Computed values

Within PBEsol, Cs₂Li₂CdHgSe₄ (C222, #21) (remark: doubtful) is found to have an ε_s of 12.0.
AgAu₃O₄ (P1̄, #2) was studied in r2SCAN, where its mean interatomic distance between silver and its 2 nearest neighbouring atoms equals 2.080 Å.
Na₃BrI₂ (I4/mmm, #139) was studied in r²SCAN-L, where its theoretical E_g equals 4.23 eV.
Within PBEsol, Sb_{Pb} in Sc₅Pb₃ (P6₃/mcm, #193) (1 out of 12) is found to have a density of states within about 0.4 eV of the Fermi energy of 0.792 states/eV per atom.